crystal & case & method & remark & TS bond length of the reacting Ru–S pair [Å] & TS bond length of the reacting Ru–C pair [Å] \\
\hline
a-Ta$_{2}$O$_{5}$ slab with 4.7 surface OH per nm² & reaction [C4H9S]* + Ru(tmm)(CO)3 → [C4H9S]Ru(tmm)(CO)2* + CO (Ru(tmm)(CO)3 = tricarbonyl(trimethylenemethane)ruthenium) at a full inhibitor layer of butanethiol (bound by BuSH + OH* → C4H9S* + H2O; 3.1 per nm²), less one molecule per cell,, in-plane cell area 1.27 nm² & r2SCAN+rVV10 & an unconfirmed saddle; one patch of a glass that a learned potential made; the slab has a lower form & 3.14 & 2.74 \\